DFT results

SrCaW2O8 in C2/m by PBE0 -> ΔE_f -2.6 eV per atom
SrGdCuSe3 in Pnma, (101) surface by r2SCAN+rVV10 -> electron affinity χ from a semilocal functional 4.22 eV, semilocal ionisation potential IP = E_vac − E_V 5.53 eV